TaC in Fm-3m, silver diffusion via vacancies, on the C sublattice, in a pair with one C vacancy / optB86b-vdW on r2SCAN geometries (remark: not checked against measurements) / solute-vacancy binding energy (positive if they attract): 0.12 eV
WC in P-6m2, Mo migration by the vacancy mechanism, on W's site, paired with a vacancy of W / optB86b-vdW on r2SCAN geometries (remark: not checked against measurements) / solute-vacancy binding energy (positive if they attract): 0.04 eV
NiAl in Pm-3m, Mo migration by the vacancy mechanism, on Ni's site, paired with a vacancy of Ni / RPBE on r2SCAN geometries (remark: not checked against measurements) / solute-vacancy binding energy (positive if they attract): 0.10 eV
Ta4N3 in I4/mmm, nickel diffusion via vacancies, ordered compound, not a random alloy, X_Ta–V_Ta pair (X = migrating atom) / RPBE on r2SCAN geometries (remark: not checked against measurements) / solute-vacancy binding energy (positive if they attract): 0.40 eV
MoSi2 in I4/mmm, platinum diffusion via vacancies, on the Mo sublattice, in a pair with one Mo vacancy / RPBE on r2SCAN geometries (remark: not checked against measurements; may not be converged with the cell's size) / solute-vacancy binding energy (positive if they attract): 0.28 eV
RuTi in Pm-3m, cobalt diffusion via vacancies, on the Ti sublattice, in a pair with one Ti vacancy / RPBE on r2SCAN geometries (remark: not checked against measurements) / solute-vacancy binding energy (positive if they attract): -0.15 eV
Ti in P63/mmc, tungsten diffusion via vacancies, on the Ti sublattice, in a pair with one Ti vacancy / PBEsol on r2SCAN geometries (remark: not checked against measurements) / solute-vacancy binding energy (positive if they attract): 0.11 eV
NiSi in Pnma, Co migration by the vacancy mechanism, on Ni's site, paired with a vacancy of Ni, axes b < a < c / optB86b-vdW on r2SCAN geometries (remark: not checked against measurements) / solute-vacancy binding energy (positive if they attract): 0.05 eV
TiN in Fm-3m, copper diffusion via vacancies, on the N sublattice, in a pair with one N vacancy / PBEsol on r2SCAN geometries (remark: not checked against measurements) / solute-vacancy binding energy (positive if they attract): 0.03 eV
TiSi2 in Fddd, silver diffusion via vacancies, replacing titanium, with a titanium-site vacancy as its partner, axes labelled in order of increasing length a, b, c / optB86b-vdW on r2SCAN geometries (remark: not checked against measurements) / solute-vacancy binding energy (positive if they attract): 0.41 eV
HfB2 in P6/mmm, copper diffusion via vacancies, on the Hf sublattice, in a pair with one Hf vacancy / r2SCAN (remark: not checked against measurements; may not be converged with the cell's size) / solute-vacancy binding energy (positive if they attract): -0.18 eV
Al3Sc in Pm-3m, titanium diffusion via vacancies, on the Al sublattice, in a pair with one Al vacancy / PBEsol on r2SCAN geometries (remark: not checked against measurements) / solute-vacancy binding energy (positive if they attract): 0.04 eV
Ti5Si3 in P63/mcm, gold diffusion via vacancies, on the Ti sublattice, in a pair with one Ti vacancy / r2SCAN (remark: not checked against measurements) / solute-vacancy binding energy (positive if they attract): 0.26 eV